First-principles data

1. Bi4Au3AgCs8 (space group No. 12): r2SCAN meta-GGA average distance between Au and its 2 nearest neighbours 2.753 Å, average distance between Ag and its 2 nearest neighbours 2.763 Å
2. Ca2AgAu3Ge2S4Se4 (space group P2): HSE06 hybrid DFT average distance between Au and its 2 nearest neighbours 2.358 Å, average distance between Ag and its 2 nearest neighbours 2.509 Å
3. Ga4Au2AgCuO8 (space group No. 12): HSE06 hybrid DFT average distance between Au and its 2 nearest neighbours 2.029 Å, average distance between Cu and its 2 nearest neighbours 1.961 Å